Formula  Space group  Theory  Remark  γ_surf [J m-2]
(130)-oriented Cs6 O4 Ta1 surface  #20  r²SCAN+rVV10  perhaps lowered by a distortion  0.1
(001)-oriented Al1 Pd5 Te2 surface  #139  DFT (r2SCAN)  -  0.2